Computed values

compound & case & functional & remark & ¹⁷O quadrupolar coupling constant C_Q [MHz] \\
\hline
amorphous InGaZnO4 (cooled at 3 K/ps) & O atom (bonded to 2 In, 1 Ga and 1 Zn; 2.36 Å from the defect) at an O vacancy (charge 0; the missing O was bonded to 1 In, 1 Ga and 2 Zn; nearest metals Ga at 1.5 Å, Zn at 1.5 Å, In at 2.2 Å, Zn at 2.5 Å and Zn at 3.6 Å) & LAK on r²SCAN geometries & such values missed their lab check; a learned potential made the glass & -1.11 \\